First-principles data

gaseous Y(NH2)3 / PBE0-D3(BJ) / coordination bond length Y-N, central atom to ligand 2.150 Å / intrinsic atomic orbital charge on the central Y 1.37 e / q_Bader(Y), central atom 2.15 e
amorphous In-Ga-Zn-O (In:Ga:Zn = 1:3:6), Ga atom (bonded to 4 O at 1.84 to 1.90 Å), no defects, quench #3 / r2SCAN (remark: such values missed their lab check; a learned potential made the glass) / gallium-71 quadrupolar coupling C_Q 7.4 MHz / asymmetry parameter η of the electric field gradient tensor 0.54
F on O's site in a stack of amorphous Al₂O₃ between TaN(001) electrodes with 4.8 more O per nm², 8.9 angstrom from the electrode's outer atomic plane at interface no. 1, inside non-crystalline Al₂O₃, bonding partners 3 Al, 8.0×10¹³ per square centimetre / r2SCAN (remark: one site in one model; includes a wider rearrangement of the stack; a lone defect's would differ; not checked against measurements) / defect formation energy at the electrode Fermi level, referenced to F₂ and O₂ molecules 0.95 eV
gas-phase reaction Zn(iBu)2 → Zn(iBu) + iBu / CCSD(T)//PBE0-D3(BJ) (remark: the same calculation in ωB97M-V missed its lab check) / BDE at 298 K 305.3 kJ mol⁻¹
gas-phase reaction H2O + SiF(OSiH3)3 → HF + Si(OH)(OSiH3)3, second reactant: a molecular model of a fluoride; surface modeled: silica / CCSD(T)//ωB97X-D3(BJ) (remark: not checked against measurements) / ΔH_r(T = 298 K) 38.6 kJ mol⁻¹
amorphous-phase W₆₅C₃₅, generated by melt quenching / PBEsol (remark: some light atoms bonded to each other; a learned potential made the glass) / volumetric mass density 16.6 g/cm^3
single V atom on Se-deficient freestanding monolayer 1H-WSe₂, one Se atom removed from the top surface / RPBE on r²SCAN+rVV10 geometries (remark: the same calculation in r2SCAN+rVV10 missed its lab check) / E_b at the lowest-energy site, relative to the free atom (positive = bound) 3.42 eV / transition-state energy relative to the isolated atom, for passage through the sheet -0.53 eV / energy change from an adatom on the pristine sheet to the most stable site -2.26 eV / relative energy of the pass-through transition state (zero: adatom on pristine sheet) 0.63 eV
(B, Lu) co-doped layered hexagonal AlN with 8.33% B and 8.33% Lu on the cation sites, layers held flat, 0 GPa, Al₄₀B₄Lu₄N₄₈ quasirandom supercell, single configuration / PBEsol (remark: not checked against measurements) / energy above the wurtzite phase 229.6 meV per formula unit
elementary step Si₃H₈* → SiH₃SiH₂SiH₂* + H* over the silicon-terminated (021) facet of C49-phase TiSi₂ (axis convention a < c < b) / rev-vdW-DF2 (remark: this method missed its lab check; the barrier may be too low, as DFT didn't follow the whole path) / apparent activation barrier, referenced to the gas-phase reactant -0.81 eV
Hf-alloyed anatase TiO₂ with 1 Hf on the Ti sublattice per 8 formula units, (001)-oriented film under 0% biaxial strain, space group P4̄2m / r²SCAN+rVV10 (remark: not checked against measurements) / effective CN of Hf atoms 5.9 / max. Hf displacement from ideal site 0.00 Å / max. O displacement from ideal site 0.11 Å
bare p(2x2) Si(100) slab with buckled Si–Si dimers, band of the N-C stretch of CH2 bonded to C and N (mixed with the N-C stretch of CH3 bonded to N; the higher in wavenumber of 2 such; 2 modes per cell) at the reacting site after the step Hf(NEtMe)4 → Hf(NEtMe)3* + NEtMe*, slab model with a cell area of 1.2 nm² / r²SCAN+rVV10 (remark: not checked against measurements; this method's intensities are noisy on Si and Ge, and weak ones by twofold or more; the product may have lower forms) / IR band intensity per simulation cell (electric field along the surface normal) 24 km/mol
amorphous In-Zn oxide (In:Zn = 1:3), Zn atom (bonded to 4 O; 3.50 Å from the defect) at an O vacancy (charge 0; the missing O was bonded to 2 In and 2 Zn; nearest metals Zn at 1.6 Å, Zn at 1.8 Å, In at 1.9 Å, In at 2.8 Å and Zn at 2.9 Å) / LAK on r²SCAN geometries (remark: such values missed their lab check; a learned potential made the glass) / ⁶⁷Zn quadrupolar coupling constant C_Q 23.1 MHz